Calculated properties

| formula | system | theory | remark | result |
|---|---|---|---|---|
| IrO<sub>3</sub> adsorbed on the Ir(100) surface | - | r²SCAN+rVV10//rev-vdW-DF2 | the same calculation in rev-vdW-DF2 missed its lab check; some starts fell apart, so it may be short-lived | binding energy to the surface (negative if bound) -4.40 eV; formation energy, ΔE<sub>form</sub>, using solid Ir, H<sub>2</sub>O gas and H<sub>2</sub> gas as references 2.82 eV |
| adsorbed H<sub>2</sub> on tetragonal WSi<sub>2</sub>(112) (Si termination, Si precoverage 14.5 nm⁻²) | 1.24 nm² surface supercell | r²SCAN+rVV10//rev-vdW-DF2 | the same calculation in rev-vdW-DF2 missed its lab check on clean surfaces; the surface itself rearranges; the layer rearranges into a lower form than its reference; an adsorbed state may be short-lived; the search may have missed a lower arrangement of the layer | binding energy to the surface (negative if bound) -0.27 eV; change in adsorption energy relative to the clean surface (positive = weaker binding) -0.22 eV |
| SiMe3Cl adsorbed on GaN(10-10), with one OH on each top Ga and one H on each top N | 1.01 intact molecules per nm² | rev-vdW-DF2//r²SCAN+rVV10 | not checked against measurements; at best metastable, as a reacted form is lower in r2SCAN+rVV10 | ΔE<sub>ads</sub> (negative means binding) -0.43 eV |
| EtOH adsorbed on hydroxylated MgO(111), with 13.1 bridging OH per nm² | 1.09 intact molecules per nm² | rev-vdW-DF2//r²SCAN+rVV10 | not checked against measurements | ΔE<sub>ads</sub> (negative means binding) -0.58 eV |
| atomically adsorbed fluorine on Cl-covered TaSi<sub>2</sub>(10-12) (Si-terminated, initial Cl coverage 3.9 per nm²) | 1.53 nm² surface supercell | r²SCAN+rVV10//rev-vdW-DF2 | the same calculation in rev-vdW-DF2 missed its lab check on clean surfaces | binding energy to the surface (negative if bound) -5.28 eV; change in adsorption energy relative to the clean surface (positive = weaker binding) -0.35 eV |
| CH3 adsorbed on Si-terminated CoSi2(111) precovered with 5.4 CH3 per nm² | 1.12 nm² surface supercell | optB88-vdW//rev-vdW-DF2 | the same calculation in rev-vdW-DF2 missed its lab check on clean surfaces; the surface itself rearranges; the layer rearranges into a lower form than its reference | binding energy to the surface (negative if bound) -2.65 eV; change in adsorption energy relative to the clean surface (positive = weaker binding) -0.33 eV |
| HNMe2 adsorbed on β-Si3N4(0001) with 6.0 Si-H and 6.0 NH per nm² | 0.67 intact molecules per nm² | rev-vdW-DF2//r²SCAN+rVV10 | not checked against measurements | ΔE<sub>ads</sub> (negative means binding) -0.47 eV |
| SiH3(NMe2) adsorbed on bare RuO2(110) | coverage 0.85 per nm², intact | r²SCAN+rVV10 | this method missed its lab check; the slab's magnetism is unchecked; the slab's magnetism is probably much exaggerated; at best metastable, as a reacted form is lower in r2SCAN+rVV10 | ΔE<sub>ads</sub> (negative means binding) -1.87 eV |
| AlCl3 on the θ-CuAl2(101) surface terminated by Al and Cu | - | optB88-vdW//rev-vdW-DF2 | the same calculation in rev-vdW-DF2 missed its lab check | binding energy to the surface (negative if bound) -1.61 eV; formation energy, ΔE<sub>form</sub>, using solid Al, HCl gas and H<sub>2</sub> gas as references -4.90 eV |
| NH2 adsorbed on bare α-Al2O3(1-102) | coverage 0.82 per nm², intact | RPBE-D3//r²SCAN+rVV10 | not checked against measurements | ΔE<sub>ads</sub> (negative means binding) -1.40 eV |
| octafluorocyclobutane adsorbed on hydroxylated β-Ga2O3(010), with 5.8 terminal OH and 5.8 bridging OH per nm² | 0.73 intact molecules per nm² | HSE06-D3//r²SCAN+rVV10 | not checked against measurements | ΔE<sub>ads</sub> (negative means binding) -0.38 eV |
| BH<sub>2</sub>Cl adsorbed on the Rh(100) surface | - | optB88-vdW//rev-vdW-DF2 | the same calculation in rev-vdW-DF2 missed its lab check; some starts fell apart, so it may be short-lived | binding energy to the surface (negative if bound) -2.07 eV; formation energy relative to BH<sub>3</sub>(g), HCl(g) and H<sub>2</sub>(g) -3.02 eV |
| HfI<sub>4</sub> on 1 ML H-capped Si(111) (one H atop each top Si) | 0.87 intact molecules per nm² | r²SCAN+rVV10 | not checked against measurements | ΔE<sub>ads</sub> (negative means binding) -0.41 eV |
| AlI adsorbed on Al-terminated Al3Ta(110) precovered with 17.2 Al per nm² | 1.4 nm² cell | RPBE//rev-vdW-DF2 | the same calculation in rev-vdW-DF2 missed its lab check on clean surfaces | binding energy to the surface (negative if bound) -1.46 eV |
| SiH<sub>3</sub>Cl adsorbate on the Si-terminated (011) surface of PtSi (axis setting b < a < c) precovered with 15.8 Si atoms per nm² | 1.58 nm² surface supercell | r²SCAN+rVV10//rev-vdW-DF2 | the same calculation in rev-vdW-DF2 missed its lab check on clean surfaces; the search may have missed a lower arrangement of the layer | binding energy to the surface (negative if bound) -0.38 eV; change in adsorption energy relative to the clean surface (positive = weaker binding) -0.03 eV |
| SiHI<sub>3</sub> adsorbed on Ni-terminated δ-Ni<sub>2</sub>Si(100) (axes b < a < c) precovered with 15.3 Si per nm² | 1.05 nm² surface supercell | optB88-vdW//rev-vdW-DF2 | the same calculation in rev-vdW-DF2 missed its lab check on clean surfaces | binding energy to the surface (negative if bound) -0.91 eV |